Task: estimate the r²SCAN, from the optical spectrum result for Ti4CO3 [Pm-3m].
Answer: ħω_p (Drude) 4.57 eV

Task: estimate the HSE06 result for KNa4Ca4V4O16F [I-4].
Answer: computed minimum direct energy gap 5.50 eV

Q: What does HSE06 give for CdTiSnSe4Br2 [P3m1]?
A: The computed E_g is 0.85 eV.

Task: estimate the strained cells' levels (r²SCAN, without spin-orbit coupling) result for K2GaAlSn4 [P21] (temperature: 900, bands: hse06, carriers: electrons, doping: 19).
Answer: deformation potential constant E_1 for electrons 1.8 eV

Q: What does HSE06 give for SnSb2Te4 [R-3m]?
A: The computed E_g is 0.46 eV.

Task: estimate the r2SCAN result for Pt2ThSe4 [P4/mnc].
Answer: computed E_g 0.23 eV

Task: estimate the r²SCAN+D4 result for GaGeSe [P63mc].
Answer: shear elastic modulus 23 GPa and tensile modulus 56 GPa

Q: What does r²SCAN, of the electrons alone, at long wavelengths give for Cd2Hf7O16 [R-3]?
A: The refractive index anisotropy (Δn) is 0.021 and the n is 2.122.